DFT results

DD-PBE0 on HSE06 geometries run on cubic gallium phosphide, complex of P-site Te and a P vacancy defect, charge +1, spin 1/2, about C1 symmetry, nucleus: P with 4 Ga at 2.35 to 2.38 Å, 2.38 Å from the atom with the most spin (remark: this charge is never the stable one; the isotropic part lacks core polarization) finished: isotropic ³¹P hyperfine coupling constant = 82.5 MHz, dipolar ³¹P hyperfine coupling T (A∥ = A_iso + 2T) = 14.6 MHz
r2SCAN on HSE06 geometries run on 4H-silicon carbide in P6_3mc, complex of Si-site Mg and Si-site P, 4H polytype, charge +1, spin 1, on the quasi-cubic site of Si and the quasi-cubic site of Si, about C1 symmetry, nucleus: P with 4 C at 1.75 to 1.83 Å, part of the defect, 3.79 Å from the atom with the most spin (remark: the isotropic part lacks core polarization) finished: isotropic ³¹P hyperfine coupling constant = -4.33 MHz, dipolar ³¹P hyperfine coupling T (A∥ = A_iso + 2T) = 0.40 MHz
PBEsol on HSE06 geometries run on cubic indium phosphide in F-43m, complex of P-site C and a P-on-In antisite defect, charge 0, spin 1/2, about Cs symmetry, nucleus: P with 1 C at 1.79 Å and 2 P at 2.37 to 2.38 Å, part of the defect, 2.6 Å from the atom with the most spin (remark: the isotropic part lacks core polarization; in a test radical the isotropic part was over 25% off the all-electron value) finished: isotropic ³¹P hyperfine coupling constant = 1916 MHz, dipolar ³¹P hyperfine coupling T (A∥ = A_iso + 2T) = 28.7 MHz
HSE06 hybrid DFT run on hafnium silicate in I4_1/amd, complex of Si-site P and Hf-site Y, charge +1, spin 1/2, about Cs symmetry, nucleus: P with 4 O at 1.53 to 1.54 Å, part of the defect, 5.28 Å from the atom with the most spin (remark: the isotropic part lacks core polarization) finished: isotropic ³¹P hyperfine coupling constant = -0.02 MHz, dipolar ³¹P hyperfine coupling T (A∥ = A_iso + 2T) = 0.16 MHz